Calculated properties

Q: What does r²SCAN give for V2FeNiIr2Al2 [P-4m2]?
A: The elastic constant (C11) is 357 GPa, the elastic constant (C12) is 92.8 GPa, the elastic constant (C13) is 204 GPa, the elastic constant (C33) is 229 GPa, the elastic constant (C44) is 135 GPa and the elastic constant (C66) is 32.1 GPa.

Q: What does r2SCAN+rVV10 give for C34H18O20Sr5 [P-1]?
A: The elastic constant (C11) is 65.3 GPa, the elastic constant (C12) is 18.3 GPa, the elastic constant (C13) is 8.2 GPa, the elastic constant (C22) is 52.9 GPa, the elastic constant (C23) is 11.9 GPa and the elastic constant (C33) is 38.4 GPa.

Q: What does r²SCAN give for YMg5Pd2 [Immm]?
A: The elastic constant (C44) is 17.4 GPa, the elastic constant (C55) is 36.1 GPa and the elastic constant (C66) is 41.4 GPa.

Q: What does r²SCAN give for Co3MnN4 [I-42m]?
A: The elastic constant (C11) is 209 GPa, the elastic constant (C12) is 132 GPa, the elastic constant (C13) is 124 GPa, the elastic constant (C33) is 233 GPa, the elastic constant (C44) is 81.2 GPa and the elastic constant (C66) is 83.9 GPa.

Task: estimate the r²SCAN result for Zr3Al3C [Fd-3m].
Answer: elastic constant (C11) 243 GPa, elastic constant (C12) 80.2 GPa and elastic constant (C44) 85.9 GPa

Q: What does r²SCAN give for Sr2V2O7 [P-1]?
A: The elastic constant (C24) is 3.0 GPa, the elastic constant (C25) is -0.5 GPa, the elastic constant (C26) is -11.6 GPa, the elastic constant (C34) is -0.7 GPa, the elastic constant (C35) is 4.0 GPa and the elastic constant (C36) is -8.5 GPa.

Q: What does r2SCAN+U give for NiTi4(PO4)6 [R-3]?
A: The elastic constant (C11) is 245 GPa, the elastic constant (C12) is 104 GPa, the elastic constant (C13) is 66.7 GPa, the elastic constant (C33) is 151 GPa, the elastic constant (C44) is 51.4 GPa and the elastic constant (C14) is -5.4 GPa.

Task: estimate the r²SCAN result for B2O3 [P2_12_12_1].
Answer: elastic constant (C11) 438 GPa, elastic constant (C12) 53.1 GPa, elastic constant (C13) 25.9 GPa, elastic constant (C22) 508 GPa, elastic constant (C23) 83.4 GPa and elastic constant (C33) 352 GPa

Task: estimate the r²SCAN result for Bi3Mg2Nb3O14 [R-3m].
Answer: elastic constant (C11) 275 GPa, elastic constant (C12) 103 GPa, elastic constant (C13) 110 GPa, elastic constant (C33) 240 GPa, elastic constant (C44) 86.0 GPa and elastic constant (C14) -1.9 GPa

Task: estimate the r²SCAN result for Ti4Zn5Ga [C2/m].
Answer: elastic constant (C44) 85.6 GPa, elastic constant (C55) 37.6 GPa, elastic constant (C66) 83.5 GPa, elastic constant (C15) 16.2 GPa, elastic constant (C25) 9.9 GPa and elastic constant (C35) -28.5 GPa

Q: What does r2SCAN+U give for Tl2Ni(SO4)2·6H2O [P21/c]?
A: The elastic constant (C11) is 41.3 GPa, the elastic constant (C12) is 22.5 GPa, the elastic constant (C13) is 25.5 GPa, the elastic constant (C22) is 50.4 GPa, the elastic constant (C23) is 16.4 GPa and the elastic constant (C33) is 47.5 GPa.

Q: What does r²SCAN give for GdCoSi [P4/nmm]?
A: The elastic constant (C11) is 190 GPa, the elastic constant (C12) is 40.8 GPa, the elastic constant (C13) is 68.1 GPa, the elastic constant (C33) is 110 GPa, the elastic constant (C44) is 67.0 GPa and the elastic constant (C66) is 117 GPa.

Q: What does r²SCAN give for PbTi3O7 [P21/m]?
A: The elastic constant (C46) is -18.8 GPa.

Task: estimate the r²SCAN result for Ag2RhF5 [Cmcm] (remark: elastically unstable).
Answer: elastic constant (C44) 12.3 GPa, elastic constant (C55) 5.3 GPa and elastic constant (C66) -15.4 GPa

Task: estimate the r²SCAN result for V4Mn3Fe [Pmmm].
Answer: elastic constant (C44) 85.2 GPa, elastic constant (C55) 88.1 GPa and elastic constant (C66) 88.3 GPa

Task: estimate the r²SCAN result for ScSeS [C2/m].
Answer: elastic constant (C46) 2.9 GPa

Q: What does r²SCAN give for CrB-type ThRh?
A: The elastic constant (C44) is 35.9 GPa, the elastic constant (C55) is 29.7 GPa and the elastic constant (C66) is 6.1 GPa.

Task: estimate the r2SCAN+rVV10 result for C20H16Cd2N10O16 [P-1].
Answer: elastic constant (C11) 32.6 GPa, elastic constant (C12) 25.5 GPa, elastic constant (C13) 16.5 GPa, elastic constant (C22) 38.7 GPa, elastic constant (C23) 22.2 GPa and elastic constant (C33) 60.3 GPa

Q: What does r²SCAN give for Nb5Ga13 [Cmmm]?
A: The elastic constant (C44) is 103 GPa, the elastic constant (C55) is 140 GPa and the elastic constant (C66) is 96.2 GPa.

Q: What does r²SCAN give for Mg4Pt5Sn6 [R3m]?
A: The elastic constant (C11) is 151 GPa, the elastic constant (C12) is 78.9 GPa, the elastic constant (C13) is 79.3 GPa, the elastic constant (C33) is 152 GPa, the elastic constant (C44) is 34.3 GPa and the elastic constant (C14) is -1.3 GPa.

Q: What does r²SCAN give for Au4Si [I-42m]?
A: The elastic constant (C11) is 133 GPa, the elastic constant (C12) is 97.4 GPa, the elastic constant (C13) is 122 GPa, the elastic constant (C33) is 234 GPa, the elastic constant (C44) is 45.5 GPa and the elastic constant (C66) is 11.9 GPa.

Q: What does r2SCAN+rVV10 give for C14H14S2 [P2_1]?
A: The elastic constant (C11) is 15.1 GPa, the elastic constant (C12) is 7.8 GPa, the elastic constant (C13) is 6.6 GPa, the elastic constant (C22) is 14.3 GPa, the elastic constant (C23) is 7.4 GPa and the elastic constant (C33) is 19.5 GPa.

Task: estimate the r²SCAN result for V2CrB6 [P6/mmm].
Answer: elastic constant (C11) 683 GPa, elastic constant (C12) 114 GPa, elastic constant (C13) 106 GPa, elastic constant (C33) 470 GPa and elastic constant (C44) 208 GPa

Q: What does r²SCAN give for Y8IrIn3 [P63mc]?
A: The elastic constant (C11) is 106 GPa, the elastic constant (C12) is 46.8 GPa, the elastic constant (C13) is 37.3 GPa, the elastic constant (C33) is 70.5 GPa and the elastic constant (C44) is 40.6 GPa.